Calculated properties

r²SCAN+rVV10 gives MoW3Se4Te2S2 (Pm) (remark: doubtful: it includes the strain energy of another functional's geometry) a formation energy per atom of -0.57 eV/atom.

PBEsol gives the (1 1 0) surface of Mg2CaLi (P4/mmm) (7.7 Å thin film) a surface formation energy of 0.74 J/m².